TiN (titanium mononitride) (space group #225), adsorbed atomic O on the (100) surface, unreconstructed vicinal (501), [010] step edges, 10.5 Å wide terraces, linear coverage of one O per 8.4 Å of step, step site with 1 foot Ti and 1 edge Ti neighbours
functional: PBEsol
remark: converged only to about 0.04 eV
ΔΦ relative to the clean surface: 0.44 eV

NiAl (space group Pm-3m), adsorbed atomic Cl on the (110) surface, unreconstructed, with the step along [1-11], on the vicinal (5 4 -1) surface with terraces 10.5 Å wide, one Cl per 9.9 Å of step, with Cl in the terrace's middle, bonded to 1 Ni of the terrace and 2 Al of the terrace
functional: PBEsol
remark: converged only to about 0.04 eV
ΔΦ relative to the clean surface: -0.03 eV

Co (cobalt) (space group #225), adsorbed atomic Cl on the (111) surface, unreconstructed (332) vicinal face with 11.3 Å terraces, close-packed B ledges (triangular microfacets) decorated with one chlorine atom per 7.3 Å, each in an fcc hollow and attached to 2 edge-row and 1 terrace Co
functional: PBEsol
remark: converged only to about 0.04 eV
ΔΦ relative to the clean surface: 0.00 eV

Rh (rhodium metal) (space group #225), solute Si on the (111) surface, Si adatom in a terrace hcp hollow of the unreconstructed stepped (332) surface, 12.3 Å terraces separated by close-packed B steps with triangular microfacets, one adatom per 8.0 Å of step
functional: PBEsol
remark: converged only to about 0.04 eV
ΔΦ relative to the clean surface: -0.02 eV

Cu (space group Fm-3m), solute Pt on the (111) surface, unreconstructed, with the B step (close-packed, with a triangular microfacet), on the vicinal (332) surface with terraces 11.7 Å wide, one Pt per 7.6 Å of step, with Pt as an adatom on the terrace, in an fcc hollow
functional: PBEsol
remark: converged only to about 0.04 eV
ΔΦ relative to the clean surface: 0.00 eV

Al (space group Fm-3m), adsorbed atomic N on the (111) surface, unreconstructed, with the B step (close-packed, with a triangular microfacet), on the vicinal (332) surface with terraces 13.1 Å wide, one N per 8.5 Å of step, with N at the step, bonded to 2 Al of the step's foot, 1 Al of the terrace and 1 Al of the step's edge
functional: PBEsol
remark: converged only to about 0.04 eV
ΔΦ relative to the clean surface: -0.04 eV